Calculated properties

hexagonal AgCu (P-6m2) was studied in hybrid DFT (HSE06) (remark: doubtful: it includes the strain energy of another functional's geometry), where its E_f equals 0.11 eV atom⁻¹.

orthorhombic K4SiGeP4 (I222) ([001] axis strained uniaxially by -2%) was studied in DFT (r2SCAN), where its static dielectric constant equals 9.6.

Within hybrid DFT (HSE06), cubic CuMoZr2 (Fm-3m) is found to have a theoretical bandgap energy of 0.00 eV.

orthorhombic Cu2SiSe3 (Cmc21) was studied in PET-OMAD-S (machine-learned potential), where its Voigt–Reuss–Hill shear modulus equals 29.26 GPa, its polycrystalline Young's modulus (Hill) equals 77.18 GPa, its Hill-averaged Poisson ratio equals 0.319, its polycrystalline P-wave velocity equals 4.535 km/s, its transverse wave speed cT in a polycrystalline solid equals 2.338 km/s and its θD^el equals 285.8 K.

Within DFT (PBEsol), trigonal CuCo2Nb3 (P-3m1) ([11-20] axis strained uniaxially by +1%) is found to have an average volume per atom of 14.0 A^3/atom.

Within r2SCAN+rVV10+SOC, monoclinic SnPbSTe (P21/m) is found to have an E_f of -0.43 eV atom⁻¹.

trigonal PdV2BaO8 (P-3) (-2% biaxial strain parallel to (11-20)) was studied in DFT (r2SCAN), where its energy difference ΔE with respect to the unstrained lattice equals 3.721 meV per atom and its average in-plane stress (σxx + σyy)/2 (tensile > 0) equals -2.167 GPa.

orthorhombic YB (Cmcm) was studied in GAM, where its average volume per atom equals 17.8 A^3/atom.

rhombohedral RuFrF6 (R-3) was studied in MS-PBEl, where its net spin moment equals 0.38 Bohr magnetons per atom.

Within DFT (PBEsol), monoclinic In2ScYN4 (C2/m) (-1.2% biaxial strain parallel to (001)) is found to have an average volume per atom of 12.5 A^3/atom.

Within AM05, MnRhPtGa (F-43m) (on the lattice of MnRhPtAl) is found to have a net spin moment of 1.13 Bohr magnetons per atom.

tetragonal Ga2CdSiN4 (I-42m) (P = 10 GPa) was studied in PET-MAD-S 1.6 (machine-learned potential) (remark: without LO-TO splitting), where its top zone-centre optical mode equals 871 cm⁻¹.

tetragonal PbGaZn2Li (I-4m2) was studied in HISS, where its average volume per atom equals 21.5 A^3/atom.

Within HISS, CsLaIn2Br6 (R3) is found to have a theoretical bandgap energy of 4.09 eV.

orthorhombic Ni2Nb (Fmmm) was studied in DFT (r2SCAN), where its electronic DOS in a window of about ±0.4 eV centered on the Fermi energy equals 0.539 states/eV per atom.

orthorhombic Ga2TiMg5 (C222) was studied in hybrid DFT (HSE06), where its theoretical bandgap energy equals 0.00 eV.

Within PET-OMAD-S (machine-learned potential), orthorhombic GaCsH2 (Cmcm) is found to have a softest optical mode frequency at q = 0 (negative if unstable) of 49.60 cm⁻¹.

tetragonal ZnFr2F5 (P4/mmm) was studied in optB88-vdW (remark: doubtful: it includes the strain energy of another functional's geometry), where its E_f equals -2.44 eV atom⁻¹.

tetragonal AgPF4 (P4/mmm) was studied in DFT (PBEsol) (remark: without LO-TO splitting), where its top zone-centre optical mode equals 414 cm⁻¹.

In the lab, GaP0.75As0.25 (alloy, F-43m) shows a band gap of 2.12 eV (300 K, indirect, single-crystal epitaxial film, optical measurement). trigonal Ga4P3As (P3m1) ((11-20) plane strained biaxially by +1%, remaining dimensions unchanged) was studied in SCAN+rVV10, where its theoretical bandgap energy equals 1.29 eV.

monoclinic InTl3K2Cl6 (C2) was studied in DFT (PBEsol), where its θD^el equals 138.7 K.

tetragonal NiMoZrHf (P4mm) was studied in MACE-MPA-0 (machine-learned potential), where its c44 equals 43.61 GPa, its Hill-averaged Poisson ratio equals 0.327, its polycrystalline P-wave velocity equals 4.622 km/s, its transverse wave speed cT in a polycrystalline solid equals 2.343 km/s and its θD^el equals 300.8 K.

Within DFT (PBEsol), triclinic Nb4Ta4VHf (P-1) is found to have a bulk elastic modulus of 182 GPa.

Ba6Sr2CaZn3 (Cmm2) was studied in PET-OMAD-S (machine-learned potential), where its transverse wave speed cT in a polycrystalline solid equals 1.574 km/s and its θD^el equals 149.3 K.

Within WC, orthorhombic PdV5 (Cmmm) is found to have an electronic DOS in a window of about ±0.2 eV centered on the Fermi energy of 0.922 states/eV per atom.

Within MACE-MPA-0 (machine-learned potential), tetragonal Zn2Pd2La4BC (I4/mmm) (remark: without LO-TO splitting) is found to have a top zone-centre optical mode of 653 cm⁻¹.

CuAl2-type FeGe2 (P = 3 GPa) was studied in DFT (r2SCAN), where its average volume per atom equals 13.9 A^3/atom.

rhombohedral PbAg2SrCl6 (R-3) ([1-100] axis strained uniaxially by +1.5%) was studied in DFT (r2SCAN), where its energy difference ΔE with respect to the unstrained lattice equals 0.347 meV per atom and its applied uniaxial stress (σ > 0 for tension) equals 0.252 GPa.

orthorhombic Tl2H2I3Br (Fmm2) (-0.5% biaxial strain parallel to (001)) was studied in PET-MAD-S 1.6 (machine-learned potential), where its average volume per atom equals 32.2 A^3/atom.

tetragonal NiIrZrSi2 (I-4m2) was studied in DFT (PBEsol), where its bulk elastic modulus equals 205 GPa.

trigonal VZrSe3Te (P3m1) was studied in rVV10, where its E_f equals -0.86 eV atom⁻¹.

Within DFT (r2SCAN), monoclinic SnHgAg2S3Se (Cm) ([010] axis strained uniaxially by +1%) is found to have an energy difference ΔE with respect to the unstrained lattice of 0.324 meV per atom and an applied uniaxial stress (σ > 0 for tension) of 0.411 GPa.